DFT results

According to WC, ScInGaAlO6 (space group R3) (remark: doubtful: it includes the strain energy of another functional's geometry) has a mixing energy relative to ScIn2AlO6 and ScGa2AlO6 in the R3 structure of 16.52 meV atom⁻¹.